Calculated properties

Crystal	Symmetry	Case	lab value	Method	Result
cubic Cu-In compound CuIn4	Pm-3m	-	-	GGA-PBEsol	bulk modulus B0 47 GPa
orthorhombic Sc-Nb-Mo compound ScNb2Mo	Immm	-	-	r²SCAN	cell volume per atom 18.4 Å3/atom
tetragonal Ru-Rh-Pt-Al compound RuRhPt2Al4	P4mm	-	-	PET-OMat-S (machine-learned potential)	single-crystal elastic constant C44 89.75 GPa; polycrystalline Poisson's ratio ν (Hill average) 0.315
tetragonal Mo-Ni-Ru compound MoNi2Ru	P4/mmm	-	-	r²SCAN	near-Fermi-level density of states (DOS, window half-width ≈ 0.2 eV) 1.518 states/eV per atom; average vF 2.676 10⁵ m/s; ħω_p (directional average) 6.415 eV; intraband plasma frequency ωp (E ∥ ab) 6.731 eV; c-axis unscreened plasma energy 5.733 eV; orientationally averaged ρλ figure of merit 5.107 10⁻¹⁶ Ω m²
cubic potassium tantalum niobium oxide (K4Ta3NbO12)	Im-3m	-	-	GGA-PBEsol	polycrystalline Poisson's ratio ν (Hill average) 0.239; longitudinal sound velocity vl (polycrystalline) 7.556 km/s; aggregate shear-wave velocity VS 4.427 km/s; θD from the mean sound velocity 627.0 K
cubic Hg3 I2 Te2	I2_13	-	-	MS1	effective mass of electrons 0.27 m_0
orthorhombic Al1 In4 P4 Sb1	Imm2	-	-	GGA-PBEsol	arithmetic mean of the Voigt and Reuss shear moduli 30.12 GPa; Young's modulus E in the Hill approximation 78.14 GPa; polycrystalline Poisson's ratio ν (Hill average) 0.297; theoretical Vickers hardness (Hv, empirical model) 4.549 GPa; longitudinal sound velocity vl (polycrystalline) 4.714 km/s
orthorhombic Sc2 Se2 Te1	Immm	-	-	GGA-PBEsol	lowest Γ-point phonon frequency excluding acoustic modes (imaginary reported as negative) 48.18 cm-1
iridarsenite (IrAs2)	P21/c	-	optical gap = 1.0 eV (298 K, approximate)	HSE	theoretical band gap 1.31 eV
monoclinic BaN2 (barium pernitride)	C2/c	-	-	PBEsol+SOC	theoretical band gap 0.00 eV
tetragonal beryllium copper chloride (BeCu2Cl4)	I-42m	under an applied pressure of 4 GPa	-	GGA-PBEsol	lowest Γ-point phonon frequency excluding acoustic modes (imaginary reported as negative) 61.05 cm-1
tetragonal Pt-Ag-Cu compound PtAgCu	I4mm	-	-	GGA-PBEsol	near-Fermi-level density of states (DOS, window half-width ≈ 0.2 eV) 0.396 states/eV per atom; arithmetic mean of the Voigt and Reuss shear moduli 57.95 GPa; Young's modulus E in the Hill approximation 157.1 GPa; single-crystal elastic constant C11 278.6 GPa; single-crystal elastic constant C12 114.9 GPa; single-crystal elastic constant C13 162.3 GPa
monoclinic yttrium oxide (YO2)	C2/m	in the LaO2 lattice	-	GGA-PBEsol	theoretical direct band gap 3.442 eV
orthorhombic Mg-Ru-Ga compound MgRuGa	Pmmm	(100)-plane biaxial strain: +0.8%	-	HSE	lowest Γ-point phonon frequency excluding acoustic modes (imaginary reported as negative) 150.7 cm-1
tetragonal B1 Cu2 Ga1 Se4	I-4	-	-	r²SCAN	aggregate shear-wave velocity VS 2.670 km/s; θD from the mean sound velocity 330.4 K
B1-molybdenum mononitride	-	-	-	SCAN+rVV10	near-Fermi-level density of states (DOS, window half-width ≈ 0.4 eV) 0.800 states/eV per atom